[transition-state theory on ωB97M-V//r2SCAN+rVV10] methylated amorphous SiO2 (a model of SiOCH), with 2.8 Si-CH3 and 1.4 OH per nm², reaction O-H* + Ta(NMe2)5 → O-Ta(NMe2)4* + HNMe2 (Ta(NMe2)5 = pentakis(dimethylamido)tantalum) at a full inhibitor layer of acetic acid (bound by AcOH + OH* → C2H3O2* + H2O; 0.7 per nm²), 1.45 nm² cell, gas at 10 Pa (remark: not checked against measurements; one patch of a glass that a learned potential made; the slab may have a lower form; with estimated vibrations): Arrhenius activation energy at 250 °C, relative to the adsorbed state = 0.94 eV, log10[k(250 °C)/s⁻¹] for the adsorbed precursor state reacting = 4.8, log10 of the reverse rate constant in s⁻¹ at 250 °C = 1.3, base-10 logarithm of the reactive sticking coefficient, 250 °C = -8.8
[PBEsol on r2SCAN+rVV10 geometries] free-standing slab model of the anatase (I41/amd) TiO2 (112) surface containing 6 cation layers, each surface carrying 3 added HF per 29 Å² (remark: not checked against measurements): surface formation energy (mean of both faces, relative to the crystal and free HF at 0 K) = -1.04 J m⁻², integral adsorption energy per HF, starting from the uncovered film (negative for exothermic uptake) = -1.163 eV
[r²SCAN] InGaZnO4 (amorphous, quench rate = 270 K/ps), In atom (bonded to 6 O; 3.34 Å from the defect) at an O vacancy (charge 0; the missing O was bonded to 1 In and 2 Ga; nearest metals Ga at 1.4 Å, Ga at 1.5 Å, In at 2.3 Å, In at 3.3 Å and In at 3.7 Å) (remark: not checked against measurements; a learned potential made the glass; includes a lasting rearrangement of the glass; with the core hole its sign may differ): initial-state contribution to the In 1s binding energy shift from the average over In atoms in the defect-free film = -0.33 eV, initial-state In 1s core-level binding energy shift relative to the same atom in the defect-free structure = -0.05 eV
[r2SCAN+rVV10] Ru(0001) with no preadsorbed species, band of the symmetric Ru-O stretch of O bonded to three Ru (2 modes per cell) at the reacting site after the step O2 → O* + O* (O2 dissociates at its O-O bond), A_cell = 1.0 nm² (remark: the product may have lower forms): d_avg of the bonds involved in the stretching mode = 1.993 Å, axial component of the bond's Cartesian interatomic force constant = 9.7 eV/Å²
[ωB97M-V/SMD//B3LYP-D4] intermediate in the aqueous cleavage of the Si-N bond of Si(NH2)3-N(SiH3)2 (a cluster model of silicon nitride) by OH⁻, 3 further explicit waters, etchant at 1 mol/L, associative path; at this point: adduct: Si–N(leaving group) Wiberg bond index = 0.63, IAO-derived charge of the silicon center = 1.68 e, IAO charge on the leaving N = -1.32 e, WBI(Si–O, new bond) = 0.47
[HSE06-D3(BJ)//r2SCAN+rVV10] MgF2(110), reaction MgCl* + F* → Mg vacancy + MgFCl(g) at a top Mg atom (originally bonded to 5 F), 1.58 nm² cell (remark: not checked against measurements; a state may be metastable): E_des(etch product) = 4.97 eV
[ωB97M-V//r2SCAN+rVV10] amorphous HfO2 film surface with an areal OH density of 6.7/nm², reaction O-H* + Ru(EtCp)2 → O-Ru(EtCp)* + EtCpH (Ru(EtCp)2 = bis(ethylcyclopentadienyl)ruthenium) at a full inhibitor layer of trimethoxy(propyl)silane (bound by Si(nPr)(OMe)3 + H* → SiC5H13O2* + CH4O; 2.5 per nm²), slab cell with a surface area of 1.19 nm² (remark: not checked against measurements; from a constrained structure, not a true saddle; one patch of a glass that a learned potential made): apparent activation energy relative to the separated reactants = 3.90 eV, transition-state energy relative to the adsorbed state = 4.78 eV, ΔETS, inhibited minus uninhibited surface, each at its best site = 2.99 eV
[PBE0-D3(BJ)/SMD//B3LYP-D4] attack of aqueous F⁻, accompanied by NH4⁺, on SiGe (modeled by the Ge(SiH3)(OH)2-SiH3 cluster) with rupture of the Ge–Si bond, 3 additional explicit water molecules, 1 M preassociated etchant, associative pathway (remark: this method missed its lab check; ωB97M-V's barriers for Ge and SiGe are far above those from measured etch rates): ΔG‡ at 25 °C (maximum rise in G from the reactants or any prior minimum) = 130.4 kJ/mol, common logarithm of the transition-state theory (TST) rate per bond per second with 1 molar pre-associated etchant at 25 °C = -10.1
[r2SCAN+rVV10] Cu2O(100) with 5.6 bridging OH per nm² (a model of copper's native oxide), reaction MoCp2H2 → MoH(C5H5)2* + H* (MoCp2H2 = bis(cyclopentadienyl)dihydridomolybdenum), 1.43 nm² cell (remark: this method missed its lab check on barriers; a lower path may exist): transition-state energy relative to the adsorbed state = 1.64 eV, apparent activation energy relative to the separated reactants = 0.57 eV
[ωB97M-V//ωB97X-D3(BJ)] the gas-phase dissociation SnCl3(NSi2H6)⁺ → SnCl2(NSi2H6)⁺ + Cl (remark: not checked against measurements; the ion is at best metastable): energy change on dissociation at 0 K = 2.21 eV
[harmonic transition-state theory on RPBE//rev-vdW-DF2] Co(CH2CHCH2)* → Co(CH2CHCH)* + H* on the Si-terminated CoSi2(111) surface: log10 of the forward rate coefficient in s⁻¹ at 200 °C = -2.1, log10 of the forward rate coefficient in s⁻¹ at 300 °C = 0.3, log10 of the forward rate coefficient in s⁻¹ at 400 °C = 2.1, log10 of the reverse reaction rate per site in s⁻¹ at unit coverages and 300 °C = 5.0
[optB88-vdW//r2SCAN+rVV10] pristine (100) surface of TiN, reaction Hf(NEtMe)4 → Hf(NEtMe)3* + NEtMe* (Hf(NEtMe)4 = tetrakis(ethylmethylamido)hafnium), slab cell with a surface area of 1.16 nm² (remark: not checked against measurements): reaction energy from the separated reactants to the adsorbed products = -2.30 eV
[LAK on r2SCAN geometries] amorphous 1:2:1 indium-gallium-zinc oxide, O atom (bonded to 1 Ga and 2 Zn; to 1 In, 1 Ga and 1 Zn without the defect; 3.86 Å from the defect) at interstitial H (charge -1; as a hydroxyl; nearest metals In at 2.5 Å, In at 2.6 Å, In at 2.6 Å, Ga at 2.9 Å and In at 3.0 Å) (remark: such values missed their lab check; a learned potential made the glass; it may ionize in a larger cell; metals trap two of the electrons, and in HSE06 such forms are almost never as stable as charge +1; includes a lasting rearrangement of the glass): ¹⁷O NMR quadrupolar coupling parameter C_Q = 5.20 MHz
[rev-vdW-DF2] hydroxyl-terminated α-Al2O3(0001) (15.3 μ-OH/nm²), band of the O-H stretch of hydrogen-bonded OH bonded to two Al and Hf (2 modes per cell) at the reacting site before the step O-HfCl3* + H2O → O-HfCl2(OH)* + HCl (earlier: HfCl4 binds at O-H and loses Cl as HCl), A_cell = 1.4 nm²: d_avg of the bonds involved in the stretching mode = 1.000 Å
[LAK with a full core hole on r2SCAN geometries] amorphous In-Ga-Zn oxide (In:Ga:Zn = 3:1:2), O atom (neighbours Ga at 1.83 Å (which has 5 O), Zn at 1.90 Å (4 O), In at 2.12 Å (6 O)), defect-free, quenched sample 4, 1 eV broadening, energy scale calibrated to ZnO's measured peak (remark: not checked against measurements; a learned potential made the glass): O K-edge XANES peak height (absolute cross section, peak 1 of 4) = 1.37 Mb, O K-edge XANES peak height (absolute cross section, 2nd of 4 peaks) = 0.67 Mb, maximum cross-section of the 3rd of 4 peaks in the O K-edge absorption spectrum = 0.47 Mb, cross section at the 4th of 4 maxima in the O K-edge XANES = 0.44 Mb
[r²SCAN] 4H-SiC, As_Si-B_C associate, 4H stacking, q = 0, on lattice sites C (4 × Si, d = 1.89 Å) and Si (4 × C, d = 1.89–1.90 Å) (remark: such values missed their lab check): Si 2p initial-state CLS (binding-energy scale, perfect-crystal reference) of one atom at a distance of 3.9 Å from the defect centre = 0.04 eV
[HSE06 ΔSCF on r2SCAN+rVV10 geometries] NH2- and H-passivated Si(100)-2×1 (one of each per dimer, NH2 lining one side of the row and H the other), Mo atom (in Cl2MoO; bonded to O and 2 Cl, and to 2 N of the surface) of reacted MoO2Cl2 (split into Cl2MoO (on N) and O (on Si)), coverage 0.85 × 10¹⁴ cm⁻² (remark: its lab check passed, but had no case like this; its calibration, in a metal, may not carry over; other products may be lower; less sure, as electrons probably drifted into a level that the hole pulls down; less sure for a transition metal in a compound): binding energy Eb of the molybdenum 3d5/2 level with respect to the vacuum level of the surface without adsorbates (calibrated to one measured line) = 234.11 eV
[r2SCAN ΔSCF on r2SCAN+rVV10 geometries] hydroxylated (-111) face of monoclinic-phase ZrO2 bearing 4.5 bridging OH groups per square nanometer, C atom (bonded to 3 H and Si; one of 3 alike) of intact adsorbed SiMe3Cl, coverage 0.75 × 10¹⁴ cm⁻² (remark: not checked against measurements; at best metastable, as a reacted form is lower): C 1s XPS chemical shift vs. C bonded to 3 H and one Si in gas-phase TMCS = -0.30 eV, initial-state part of the C 1s shift (relative to C bonded to 3 H and Si in gaseous SiMe3Cl) = 0.50 eV, final-state (screening) part of the C 1s shift (relative to C bonded to 3 H and Si in gaseous SiMe3Cl) = -0.80 eV
[HSE06] zinc-blende Si0.5Ge0.5, V_Ge-F_i associate, an ordered alloy, charge -2, spin 1/2, about Cs symmetry, nucleus: Ge with 4 Si at 2.40 to 2.43 Å, 4.13 Å from the atom with the most spin, mean of 2 alike (remark: rough, as it's sensitive to the k-mesh; the isotropic part lacks core polarization): ⁷³Ge principal hyperfine coupling constant of smallest magnitude = -9.06 MHz, ⁷³Ge principal hyperfine coupling constant of intermediate magnitude = -9.43 MHz, principal component of A(⁷³Ge) with the largest absolute value = -13.8 MHz
[PBEsol] 3-atom Ti cluster on a free-standing MoS2 monolayer with 1/16 of the top-layer S atoms removed, most favorable adsorption geometry found, cluster unreacted with the surface (remark: the same calculation in r2SCAN+rVV10 missed its lab check; each separated part has a vacancy of its own; rests on an intact structure that is metastable against reacting with the surface; a cluster reacted with the surface in this method; the heaped form may be barely stable, or a saddle; the flat form isn't level): single-atom removal energy, referenced to an isolated adatom on the surface = -1.66 eV
[r2SCAN+rVV10] wurtzite AlN with Ga on 12.5% of the cation sites and Y on 12.5% of the cation sites, stress-free, one quasi-random Al36Ga6Y6N48 cell (remark: this method missed its lab check): high-frequency dielectric constant perpendicular to the c axis = 4.76, high-frequency relative permittivity ε∞ along c = 4.89
[ωB97M-V//ωB97X-D3(BJ)] gas-phase dissociation PMe2(NEt2)⁺ → PMe(NEt2)⁺ + CH3 (remark: not checked against measurements): energy change on dissociation at 0 K = 1.91 eV
[RPBE//rev-vdW-DF2] CH3OH adsorbed on Rh(211) (remark: the same calculation in rev-vdW-DF2 missed its lab check): adsorption energy, with more negative values meaning stronger binding = -0.20 eV, formation energy E_f with respect to gaseous CH4, H2O and H2 = 1.08 eV
[r2SCAN-D4//ωB97X-D3(BJ)] the gas-phase dissociative ionization e⁻ + TaCl3Br → TaCl2Br⁺ + Cl + 2 e⁻ (remark: not checked against measurements): Eth (thermochemical, 0 K) = 11.85 eV